Calculated properties

Q: What does HSE06 on r²SCAN geometries give for an O atom (bonded to 1 In, 1 Ga and 2 Zn at 1.86 to 2.29 Å) in amorphous InGaZnO4 cooled from the melt at 270 K/ps (no defects, quench #6) (remark: such values missed their lab check; a learned potential made the glass)?
A: The quadrupole coupling C_Q of ¹⁷O is -3.35 MHz.